Simulation summary

[MACE-MPA-0 (machine-learned potential)] YScInN3 (Pm, No. 6) (remark: without LO-TO splitting): ω_max(Γ) = 575 cm-1
[PET-OMat-S (machine-learned potential)] HfSiSe (P4/nmm): minimum optical phonon frequency ω_min at the Γ point (imaginary modes negative) = 88.33 cm-1
[optB86b-vdW] ReRu (P3m1, No. 156): density of states within about 0.2 eV of the Fermi energy = 0.758 states/eV per atom
[HSE06@PBE] BeLa2Sb2Te (P-6m2, No. 187), pressure: 1.5 GPa: calculated E_g^dir = 1.538 eV